Ba2Sc8Mg7Zr16C19 (R-3m, No. 166) by r2SCAN → shear modulus 45 GPa, Young's modulus of elasticity 115 GPa
Ta4PtZn2 (P6/mmm, No. 191) by r2SCAN → shear modulus 111 GPa, Young's modulus of elasticity 284 GPa